## isolated Zn adatom at the A-type step (square microfacet) of Os(0001)
transition-state theory on RPBE with r2SCAN+rVV10's prefactor results
remark: the same calculation in r2SCAN+rVV10 missed its lab check on barriers
step-edge diffusion hop rate per path along the lower side of the step at 25 °C: 37000 s⁻¹
step-edge diffusion hop rate per path along the lower side of the step at 100 °C: 1.6e+06 s⁻¹
step-edge diffusion hop rate per path along the lower side of the step at 250 °C: 1.1e+08 s⁻¹
step-edge diffusion hop rate per path along the lower side of the step at 400 °C: 1.2e+09 s⁻¹

## single Zn adatom at an A-type step on Zn(0001)
transition-state theory on r2SCAN+rVV10 results
remark: this method missed its lab check on barriers
step-edge diffusion hop rate per path along the lower side of the step at 25 °C: 7.2e+08 s⁻¹
step-edge diffusion hop rate per path along the lower side of the step at 100 °C: 3.8e+09 s⁻¹
step-edge diffusion hop rate per path along the lower side of the step at 250 °C: 2.5e+10 s⁻¹
step-edge diffusion hop rate per path along the lower side of the step at 400 °C: 7.2e+10 s⁻¹